{"compound": "tetragonal rubidium chloride (RbCl₃)", "space_group": "#140", "method": "r2SCAN", "atomic volume [Å³/atom]": 31.6}
{"compound": "monoclinic Zn₂P₂S₆ (zinc phosphorus trisulfide)", "space_group": "#12", "method": "r²SCAN+rVV10, averaged at 300 K", "direction-averaged hole mass [m_e]": 0.75}
{"compound": "orthorhombic BaCd₅Zn₂ intermetallic", "space_group": "#71", "method": "r2SCAN", "α_sol (flat surface) [%]": 30, "Q_LSP (−ε′/ε″) at 532 nm": 0.69, "spectral reflectance at 532 nm [%]": 66, "light transmittance τv of a layer of thickness 10 nm under daylight illumination [%]": 25, "polarization contrast in reflectance at 532 nm [points]": 12}
{"compound": "orthorhombic strontium bismuth tantalate", "space_group": "#36", "method": "an optimally tuned hybrid with spin-orbit coupling", "theoretical energy gap [eV]": 4.26, "experimental value": "band gap = 3.94 eV (photoconductivity)"}
{"compound": "KMo3S3", "space_group": "P63/m", "method": "r2SCAN", "total magnetic moment per atom [μB per atom]": 0.00}
{"compound": "Ba3MoO3N2", "space_group": "I4cm", "system": "temperature: 300", "method": "r²SCAN+rVV10", "r2SCAN Boltzmann-transport lattice thermal conductivity κl along the best-conducting direction at 300 K [W/m·K]": 1.54, "smallest eigenvalue of the κL tensor at 300 K (r2SCAN-BTE) [W/m·K]": 1.42, "lattice thermal conductivity anisotropy ratio κ_max/κ_min at 300 K (BTE, r2SCAN)": 1.08, "average LTC at 300 K excluding isotope scattering, from r2SCAN Boltzmann transport calculations [W/m·K]": 1.47, "mean phonon Γ/ω (r2SCAN+vdW, 300 K) [%]": 4.6, "proportion of κ_lat due to interband phonon tunnelling at 300 K (r2SCAN with vdW interactions) [%]": 27}
{"compound": "rhombohedral CdZr(BO₃)₂", "space_group": "#148", "method": "r²SCAN, of the electrons alone, at long wavelengths", "refractive index": 1.906, "optical birefringence": 0.122}
{"compound": "orthorhombic barium copper selenide (Ba₂CuSe)", "space_group": "#63", "method": "r2SCAN", "atomic volume [Å³/atom]": 36.0}
{"compound": "cubic magnesium rhodium hydride (Mg₂RhH₆)", "space_group": "#225", "method": "r²SCAN+rVV10", "total magnetic moment per atom [μB per atom]": 0.00}
{"compound": "tetragonal hafnium nickel hydride (Hf₂NiH₂)", "space_group": "#139", "method": "r2SCAN", "atomic volume [Å³/atom]": 11.6}
{"compound": "orthorhombic CaLu₂H₄O₂", "space_group": "#44", "method": "r2SCAN", "hole effective mass in the heaviest direction [m_e]": 1.01, "separation ΔE between the top valence band and the next lower band at the hole band edge [eV]": 1.59, "smallest splitting between the lowest and next conduction bands near the conduction band minimum [eV]": 0.83, "minimum VB1–VB2 splitting over states near the VBM [eV]": 1.42}
{"compound": "rhombohedral CaTh₂N₂Se₂", "space_group": "#166", "system": "temperature: 300", "method": "r2SCAN", "r2SCAN Boltzmann-transport lattice thermal conductivity κl along the best-conducting direction at 300 K [W/m·K]": 12.33, "average LTC at 300 K excluding isotope scattering, from r2SCAN Boltzmann transport calculations [W/m·K]": 10.64, "four-phonon (4ph) share of scattering among the phonons responsible for heat transport at 300 K from the Peierls–Boltzmann equation in r2SCAN [%]": 6, "Λ at κ_cum/κL = 0.5 (r2SCAN phonon BTE, 300 K) [nm]": 41.0}